Calculated properties

Compound & Symmetry & System & Theory & Density of states within about 0.4 eV of the Fermi level [states/eV per atom] \\
\hline
TaNb3S8 & P2/m & +2% biaxial strain in the (001) plane & vdW-DF-C09 & 0.523 \\
V5B2Si & I4/mcm & - & MS2 & 0.443 \\